RuRh (C2/m), -1.6% biaxial strain parallel to (100) by PBE → maximum distance from Ru to its first-shell neighbors 2.705 Å, (100) out-of-plane strain 0.759 %
RuIrO4 (Cmmm) by r²SCAN → maximum distance from Ru to its first-shell neighbors 1.988 Å
RuCo2NiSi8 (C2/m), +1% biaxial strain parallel to (010) by PBE → maximum distance from Ru to its first-shell neighbors 2.475 Å, (010) out-of-plane strain -1.125 %
WRuO4 (Cmmm) by PBE → maximum distance from Ru to its first-shell neighbors 2.040 Å
Ru2CuAl6 (C2/m), at 10 GPa by PBE → maximum distance from Ru to its first-shell neighbors 3.161 Å, volume strain εV -6.038 %
Ba2LaRuO6 (P-1) by PBEsol → maximum distance from Ru to its first-shell neighbors 1.954 Å
Ru2P (Pnma), +0.5% biaxial strain in the (001) plane by PBEsol → maximum distance from Ru to its first-shell neighbors 2.504 Å, (001) out-of-plane strain -0.575 %
Sr2ZrRuO6 (C2/m), uniaxial [100] strain of -1.5% by PBEsol → maximum distance from Ru to its first-shell neighbors 1.975 Å, mean lateral strain ε_lat 0.475 %
NbRu3O8 (Cmmm), at 6 GPa by PBE → maximum distance from Ru to its first-shell neighbors 2.017 Å, volume strain εV -2.313 %
LiLa2RuO6 (P21/c), -1.5% biaxial strain parallel to (010) by PBE → maximum distance from Ru to its first-shell neighbors 1.982 Å, (010) out-of-plane strain 2.056 %
RuWO5 (Amm2), +0.75% biaxial strain in the (010) plane by r²SCAN → maximum distance from Ru to its first-shell neighbors 2.121 Å, (010) out-of-plane strain -0.316 %
RuCo4Cu (C2/m), +1.2% uniaxial strain along [100] by PBE → maximum distance from Ru to its first-shell neighbors 2.568 Å, mean lateral strain ε_lat -0.261 %